[r2SCAN] monoclinic wolframite-type CuWO₄ (P2/c, No. 13), (100) surface, outermost layer half a plane of Cu, subsurface O: magnetic moment within the atomic spheres of the uppermost Cu atoms = 0.63 μ_B
[r2SCAN] Hf2Zr2C3 (C2/m), (100) surface, ending in half a plane of C over HfZr: surface energy γ = 2.7 J/m²
[r2SCAN] LaPdSnGe (Cmcm, No. 63), (131) surface, outermost layer Pd, subsurface LaSn: surface energy γ = 0.9 J/m²
[r2SCAN+rVV10 with HSE06 band edges] antimonselite (Sb₂Se₃), Te replacing Sb, crystallographic site 4c, frac. coords. [0.25, 0.25, 0.44] (remark: further charges may be stable; The perfect crystal gains by a distortion that a defect or a carrier set off in another calculation, so it is probably unstable at 0 K, and these numbers are for the undistorted form): charge-state transition level (-/+) referenced to the VBM = 0.58 eV, charge-state transition level (-/+) under the CBM = 0.31 eV
[r2SCAN] monoclinic HfO₂ (P2₁/c, No. 14), In replacing Hf complexed with F at an interstitial site (remark: In_Hf–F_i can rearrange into a lower defect): metastable charge-state transition level (2-/-) referenced to the VBM = 1.03 eV
[HSE06] γ-MnS, (11-20) surface, outermost layer MnS, subsurface MnS, from the bulk band edges: conduction band minimum below the vacuum level = 3.0 eV
[r2SCAN] YCuAl (P-62m, No. 189), dilute solid solution of ruthenium (remark: it replaces Cu): solution energy E_sol at solute saturation = 0.11 eV, change in volume on solute incorporation = -0.8 Å³ per solute atom
[HSE06] WS₂ (P6₃/mmc, No. 194), migration of the P interstitial, bulk 2H, q=-1: energy barrier for migration within the (0 0 1) plane = 2.37 eV
[r2SCAN] LaAuAl₃ (I4mm, No. 107), (112) surface, outermost layer Al, subsurface LaAl₂: E_vac − E_F = 4.0 eV
[r2SCAN+rVV10] Ba₈Rh₂F (C2/m, No. 12): layer exfoliation energy = 36.1 meV Å⁻², exfoliation energy = 220 meV per atom, N(E_F) of the monolayer = 0.58 per eV per atom, work function of the layer = 2.52 eV, single-layer total magnetization = 0.81 μB per formula unit
[r2SCAN] Sr₃Pd₃Zn (Cmcm, No. 63), (010) surface, outermost layer 2 Sr, subsurface Pd: E_vac − E_F = 2.3 eV
[r2SCAN+U] MgTi1.5Cr0.5O4 (P1), random alloy: E_f = -3.0 eV atom⁻¹